Simulation summary

formula	case	functional	remark	result
reaction Mo((CH3)3CN)2Cl2* → Mo((CH3)3CN)Cl2* + (CH3)3CN* on Mo(110) precovered with 9.1 CO per nm²	1.75 nm² cell	RPBE//rev-vdW-DF2	the surface itself rearranges; the layer rearranges into a higher form than its reference, and a lower one may exist; it may split as it lands; a ligand has nearly left the adsorbed molecule; the barrier may be far too high, as the path may not begin at the reactant's lowest pose; only an estimate, as no saddle converged; the reactant is unbound in this method, so this means little	activation barrier from the adsorbed reactant 0.38 eV
surface reaction AlI_ad → Al_ad + I_ad on the Al termination of NiAl(100)	-	optB88-vdW//rev-vdW-DF2	the same calculation in rev-vdW-DF2 missed its lab check	activation barrier from the adsorbed reactant 0.28 eV; energy of the transition state relative to the gas-phase reactant -2.47 eV
reaction Rh(acac)(cod)* → Rh(CH3C(O)CHC(CH2)O)(cod)* + H* on Rh(111) precovered with 23.5 B per nm²	1.57 nm² cell, acac: acetylacetonate, cod: 1,5-cyclooctadiene	RPBE//rev-vdW-DF2	the surface itself rearranges; an adsorbed state may be short-lived; the layer has a lower arrangement that the search missed; the search may have missed a lower arrangement of the layer	activation barrier from the adsorbed reactant 1.38 eV
Hf(NH3)I2* → HfI2* + NH3* on Hf/N-terminated HfN(100)	-	rev-vdW-DF2	this method missed its lab check	activation barrier from the adsorbed reactant 0.63 eV
Al(N(CH3)2)Cp* → Al(N(CH3)2)* + Cp* on Al/Ru-terminated RuAl(110) (* = adsorbed)	-	optB88-vdW//rev-vdW-DF2	the same calculation in rev-vdW-DF2 missed its lab check; an adsorbate's ring lies on the surface, and has nearly left its metal	activation barrier from the adsorbed reactant 0.41 eV
Si3H8* scission to SiH3SiHSiH3* + H* on Si-terminated IrSi (011) (axis convention b < a < c) precovered by 5.1 F nm⁻²	1.57 nm² cell	RPBE//rev-vdW-DF2	an adsorbed state may be short-lived; it may split as it lands; the saddle is mainly another motion than the bond's breaking; the reactant is unbound in this method, so this means little	activation barrier from the adsorbed reactant 0.13 eV
reaction Ru(CH2CHCHCH2)(PhEt)* → Ru(CH2CHCHCH2)* + PhEt* on Ru(10-15) precovered with 11.8 H per nm²	1.69 nm² cell, PhEt: ethylbenzene	RPBE//rev-vdW-DF2	an adsorbate's ring lies on the surface, and has nearly left its metal	activation barrier from the adsorbed reactant 0.15 eV
SiH3Cl* → SiH2Cl* + H* on I-precovered, Si-terminated TaSi2(10-12) (6.5 I/nm²)	1.53 nm² cell	r2SCAN+rVV10//rev-vdW-DF2	the same calculation in rev-vdW-DF2 missed its lab check on clean surfaces' barriers; the surface itself rearranges; an adsorbed state may be short-lived; the barrier may be far too high, as the path may not begin at the reactant's lowest pose; the layer rearranges into a higher form than its reference, and a lower one may exist; the search may have missed a lower arrangement of the layer; getting through the layer probably has a higher barrier; the top lies below the separated reactants or products	activation barrier from the adsorbed reactant 0.89 eV; reverse activation barrier from the separately adsorbed products -0.11 eV
Cl transfer from Al(N(CH3)2)Cl* to the Al-terminated D023-ZrAl3(110) surface, forming Al(N(CH3)2)* + Cl*	-	r2SCAN+rVV10//rev-vdW-DF2	the same calculation in rev-vdW-DF2 missed its lab check	activation barrier from the adsorbed reactant 0.69 eV
the reaction Co(CH2CHCH2)(CO)3* → Co(CH2CHCH)(CO)3* + H* on Co/Si-terminated CoSi(100) precovered with 20.5 Co per nm²	1.56 nm² cell	rev-vdW-DF2	this method missed its lab check on clean surfaces' barriers; an adsorbed state may be short-lived; it may split as it lands; DFT didn't follow the whole path	activation barrier from the adsorbed reactant 0.90 eV
reaction TiCp2* → Ti(Cp)* + (Cp)* on Si/Ti-terminated C54-TiSi2(131) (axes a < b < c)	-	rev-vdW-DF2	this method missed its lab check; an adsorbate's ring lies on the surface, and has nearly left its metal	activation barrier from the adsorbed reactant 0.74 eV
reaction ZrCp2Cl* → ZrCp2* + Cl* on Si-terminated ZrSi2(021) (axes c < a < b)	-	r2SCAN+rVV10//rev-vdW-DF2	the same calculation in rev-vdW-DF2 missed its lab check	activation barrier from the adsorbed reactant 0.76 eV
CH3CH2CH2(ads) → CH3CH2CH(ads) + H(ads) on tetragonal MoSi2(110) (Mo/Si termination)	-	optB88-vdW//rev-vdW-DF2	the same calculation in rev-vdW-DF2 missed its lab check	activation barrier from the adsorbed reactant 0.69 eV
the reaction SiI3CH3* → SiI2CH3* + I* on Si/Ti-terminated Ti5Si3(0001)	-	r2SCAN+rVV10//rev-vdW-DF2	the same calculation in rev-vdW-DF2 missed its lab check; run without spin, with rev-vdW-DF2's change with spin added; the program warned about an electronic state; it probably has a faster way to split; DFT didn't follow the whole path	activation barrier from the adsorbed reactant 0.21 eV; energy of the transition state relative to the gas-phase reactant -1.59 eV
the reaction Al(CH3CH(CH2)CH3)(dmap)* → Al(CH3CH(CH2)CH3)* + dmap* on Al-terminated Ni2Al3(10-11)	dmap: 1-dimethylamino-2-propoxide	optB88-vdW//rev-vdW-DF2	the same calculation in rev-vdW-DF2 missed its lab check; DFT didn't follow the whole path	activation barrier from the adsorbed reactant 0.89 eV
bond scission of adsorbed CH3OH that gives CH2OH* and H* on iridium (100)	-	optB88-vdW//rev-vdW-DF2	the same calculation in rev-vdW-DF2 missed its lab check	activation barrier from the adsorbed reactant 0.63 eV; energy of the transition state relative to the gas-phase reactant -0.15 eV